SbTeSe (space group C2/m) was studied in vdW-DF3-opt2, where its mean atomic volume equals 29.9 Å3/atom. Within DFT-r2SCAN, YRhTiO5 (space group C2/c) is found to have a mean atomic volume of 12.4 Å3/atom.